Relaxed structures from a DFT study of OH adsorbed on Mo(321) precovered with 5.4 I per nm²

They can include metastable forms and reference structures, such as a clean host or a free molecule. Learned potentials proposed many of the starting structures, and made any amorphous part.

A slab (HI6Mo66O), relaxed in rev-vdW-DF2 with the first 30 atoms held:
74
Lattice="9.9571 0 0 -1.9914 11.1768 0 0 0 25" pbc="T T F"
Mo 0 0 6
Mo 7.966 1.863 6
Mo 5.974 3.726 6
Mo 3.983 5.588 6
Mo 1.991 7.451 6
Mo 0 9.314 6
Mo 2.987 0.532 6.841
Mo 0.996 2.395 6.841
Mo 8.961 4.258 6.841
Mo 6.97 6.121 6.841
Mo 4.978 7.983 6.841
Mo 2.987 9.846 6.841
Mo 5.974 1.065 7.683
Mo 3.983 2.927 7.683
Mo 1.991 4.79 7.683
Mo 0 6.653 7.683
Mo 7.966 8.516 7.683
Mo 5.974 10.379 7.683
Mo 8.961 1.597 8.525
Mo 6.97 3.46 8.525
Mo 4.978 5.322 8.525
Mo 2.987 7.185 8.525
Mo 0.996 9.048 8.525
Mo -0.996 10.911 8.525
Mo 3.983 0.266 9.366
Mo 1.991 2.129 9.366
Mo 0 3.992 9.366
Mo 7.966 5.854 9.366
Mo 5.974 7.717 9.366
Mo 3.983 9.58 9.366
Mo 6.989 0.799 10.22
Mo 4.995 2.671 10.215
Mo 3.006 4.532 10.208
Mo 1.012 6.394 10.215
Mo -0.975 8.261 10.208
Mo 6.978 10.12 10.24
Mo 0.033 1.309 11.075
Mo 8.004 3.17 11.066
Mo 6.013 5.038 11.063
Mo 4.031 6.908 11.057
Mo 2.032 8.77 11.063
Mo 0.032 10.629 11.064
Mo 3.005 1.867 11.827
Mo -0.968 5.592 11.824
Mo 1.024 3.709 11.903
Mo 6.998 7.435 11.9
Mo 4.997 9.342 11.898
Mo 3.001 11.175 11.887
Mo 5.97 2.308 12.742
Mo 1.988 6.066 12.722
Mo 7.964 9.765 12.746
Mo 3.997 4.205 12.761
Mo 0.016 7.932 12.764
Mo 7.949 0.466 12.851
Mo 1.001 1.06 13.489
Mo 8.95 3.061 13.485
Mo 6.98 4.777 13.491
Mo 4.976 6.785 13.498
Mo 2.993 8.519 13.459
Mo 0.992 10.507 13.495
Mo 3.954 1.593 14.3
Mo 2.019 3.385 14.274
Mo -0.002 5.333 14.315
Mo 8.02 7.07 14.266
Mo 5.942 8.965 14.412
Mo 3.943 10.883 14.412
I 9.012 1.191 15.548
I 4.968 4.847 15.497
I 1.063 8.545 15.511
O 4.786 9.75 15.931
I 1.117 4.499 16.715
I 4.865 1.036 16.814
I 7.359 8.027 16.755
H 5.12 10.141 16.759

A slab (HI6Mo66O), relaxed in rev-vdW-DF2 with the first 30 atoms held:
74
Lattice="9.9571 0 0 -1.9914 11.1768 0 0 0 25" pbc="T T F"
Mo 0 0 6
Mo 7.966 1.863 6
Mo 5.974 3.726 6
Mo 3.983 5.588 6
Mo 1.991 7.451 6
Mo 0 9.314 6
Mo 2.987 0.532 6.841
Mo 0.996 2.395 6.841
Mo 8.961 4.258 6.841
Mo 6.97 6.121 6.841
Mo 4.978 7.983 6.841
Mo 2.987 9.846 6.841
Mo 5.974 1.065 7.683
Mo 3.983 2.927 7.683
Mo 1.991 4.79 7.683
Mo 0 6.653 7.683
Mo 7.966 8.516 7.683
Mo 5.974 10.379 7.683
Mo 8.961 1.597 8.525
Mo 6.97 3.46 8.525
Mo 4.978 5.322 8.525
Mo 2.987 7.185 8.525
Mo 0.996 9.048 8.525
Mo -0.996 10.911 8.525
Mo 3.983 0.266 9.366
Mo 1.991 2.129 9.366
Mo 0 3.992 9.366
Mo 7.966 5.854 9.366
Mo 5.974 7.717 9.366
Mo 3.983 9.58 9.366
Mo 6.992 0.798 10.212
Mo 5.002 2.661 10.214
Mo 3.005 4.537 10.209
Mo 1.01 6.39 10.226
Mo -0.981 8.246 10.206
Mo 6.993 10.113 10.225
Mo 6 5.046 11.038
Mo 0.043 1.323 11.063
Mo 8.009 3.178 11.069
Mo 4.019 6.907 11.068
Mo 2.028 8.768 11.075
Mo 0.049 10.626 11.058
Mo 3.018 1.871 11.819
Mo 1.019 3.714 11.91
Mo -0.992 5.584 11.864
Mo 6.984 7.445 11.921
Mo 4.993 9.308 11.873
Mo 3.02 11.167 11.921
Mo 5.979 2.373 12.739
Mo 2.004 6.059 12.732
Mo 7.989 9.815 12.707
Mo 7.977 0.473 12.769
Mo 4.004 4.22 12.754
Mo -0.003 7.912 12.768
Mo 1.02 1.055 13.482
Mo 8.98 3.019 13.507
Mo 6.975 4.812 13.491
Mo 4.979 6.662 13.491
Mo 2.983 8.528 13.538
Mo 0.989 10.513 13.486
Mo 3.987 1.646 14.316
Mo 2.096 3.375 14.268
Mo 7.987 7.178 14.324
Mo 5.925 9.069 14.33
Mo 4.027 10.868 14.312
Mo -0.048 5.273 14.355
I 9.014 1.01 15.524
I 0.7 8.621 15.486
O 7.375 8.545 15.792
I 4.253 7.494 16.11
I 7.637 5.053 16.256
H 6.996 8.156 16.605
I 5.094 0.895 16.728
I 1.565 4.58 16.653

A slab (HI6Mo66O), relaxed in rev-vdW-DF2 with the first 30 atoms held:
74
Lattice="9.9571 0 0 -1.9914 11.1768 0 0 0 25" pbc="T T F"
Mo 0 0 6
Mo 7.966 1.863 6
Mo 5.974 3.726 6
Mo 3.983 5.588 6
Mo 1.991 7.451 6
Mo 0 9.314 6
Mo 2.987 0.532 6.841
Mo 0.996 2.395 6.841
Mo 8.961 4.258 6.841
Mo 6.97 6.121 6.841
Mo 4.978 7.983 6.841
Mo 2.987 9.846 6.841
Mo 5.974 1.065 7.683
Mo 3.983 2.927 7.683
Mo 1.991 4.79 7.683
Mo 0 6.653 7.683
Mo 7.966 8.516 7.683
Mo 5.974 10.379 7.683
Mo 8.961 1.597 8.525
Mo 6.97 3.46 8.525
Mo 4.978 5.322 8.525
Mo 2.987 7.185 8.525
Mo 0.996 9.048 8.525
Mo -0.996 10.911 8.525
Mo 3.983 0.266 9.366
Mo 1.991 2.129 9.366
Mo 0 3.992 9.366
Mo 7.966 5.854 9.366
Mo 5.974 7.717 9.366
Mo 3.983 9.58 9.366
Mo 6.986 0.806 10.222
Mo 4.996 2.657 10.204
Mo 3.001 4.527 10.235
Mo 1.024 6.381 10.204
Mo -0.969 8.251 10.208
Mo 6.986 10.108 10.203
Mo 4.024 6.904 11.046
Mo 2.045 8.76 11.048
Mo 0.037 1.323 11.085
Mo 7.993 3.175 11.082
Mo 6.022 5.02 11.079
Mo 0.039 10.638 11.053
Mo 3.014 11.161 11.828
Mo 3.021 1.842 11.905
Mo 1.011 3.725 11.891
Mo -0.976 5.541 11.904
Mo 7.004 7.455 11.873
Mo 5.017 9.303 11.91
Mo 7.976 0.448 12.743
Mo 3.99 4.209 12.721
Mo 0.048 7.933 12.664
Mo 5.959 2.326 12.806
Mo 2.031 6.073 12.782
Mo 7.976 9.803 12.757
Mo 5.014 6.688 13.443
Mo 0.989 1.145 13.513
Mo 6.977 4.897 13.549
Mo 2.968 8.583 13.494
Mo 1.001 10.359 13.464
Mo 8.956 2.877 13.602
Mo 8.024 7.181 14.209
Mo 4.018 1.474 14.268
Mo 1.945 3.396 14.325
Mo 0.025 5.374 14.303
Mo 5.977 9.016 14.344
Mo 3.97 10.867 14.304
O 7.006 3.075 14.572
H 6.738 2.878 15.493
I -0.997 10.248 15.514
I 2.004 6.956 15.641
I 6.11 6.355 16.135
I -0.148 3.452 16.391
I 3.784 2.946 16.554
I 5.073 10.364 16.752

A slab (HI6Mo66O), relaxed in rev-vdW-DF2 with the first 30 atoms held:
74
Lattice="9.9571 0 0 -1.9914 11.1768 0 0 0 25" pbc="T T F"
Mo 0 0 6
Mo 7.966 1.863 6
Mo 5.974 3.726 6
Mo 3.983 5.588 6
Mo 1.991 7.451 6
Mo 0 9.314 6
Mo 2.987 0.532 6.841
Mo 0.996 2.395 6.841
Mo 8.961 4.258 6.841
Mo 6.97 6.121 6.841
Mo 4.978 7.983 6.841
Mo 2.987 9.846 6.841
Mo 5.974 1.065 7.683
Mo 3.983 2.927 7.683
Mo 1.991 4.79 7.683
Mo 0 6.653 7.683
Mo 7.966 8.516 7.683
Mo 5.974 10.379 7.683
Mo 8.961 1.597 8.525
Mo 6.97 3.46 8.525
Mo 4.978 5.322 8.525
Mo 2.987 7.185 8.525
Mo 0.996 9.048 8.525
Mo -0.996 10.911 8.525
Mo 3.983 0.266 9.366
Mo 1.991 2.129 9.366
Mo 0 3.992 9.366
Mo 7.966 5.854 9.366
Mo 5.974 7.717 9.366
Mo 3.983 9.58 9.366
Mo 6.996 0.797 10.215
Mo 5.002 2.672 10.227
Mo 3.001 4.506 10.219
Mo 1.011 6.388 10.233
Mo -0.973 8.251 10.205
Mo 6.976 10.13 10.202
Mo 2.026 8.757 11.035
Mo 0.048 1.33 11.084
Mo 8.017 3.186 11.06
Mo 6.008 5.051 11.062
Mo 4.015 6.89 11.068
Mo 0.044 10.615 11.055
Mo 3.008 1.835 11.909
Mo 1.014 3.741 11.919
Mo -0.977 5.589 11.873
Mo 6.989 7.452 11.857
Mo 4.994 9.309 11.9
Mo 3.015 11.158 11.865
Mo 5.987 2.348 12.702
Mo 7.988 9.789 12.685
Mo 7.978 0.522 12.761
Mo 3.965 4.188 12.813
Mo 2.003 6.084 12.754
Mo 0.011 7.893 12.775
Mo 1.011 1.131 13.489
Mo 8.937 3.011 13.527
Mo 6.995 4.8 13.452
Mo 5.007 6.732 13.494
Mo 2.974 8.519 13.496
Mo 1.007 10.359 13.466
Mo 5.929 8.976 14.249
Mo 4.02 1.484 14.288
Mo 7.987 7.245 14.291
Mo 3.922 10.99 14.304
Mo 1.981 3.411 14.382
Mo -0.018 5.311 14.423
I -1.046 10.012 15.441
I 5.018 4.82 15.499
I 7.9 1.396 15.651
O 1.393 4.742 15.839
I 3.836 8.935 16.266
H 1.134 4.49 16.746
I 2.85 1.898 16.775
I 8.631 6.215 16.81
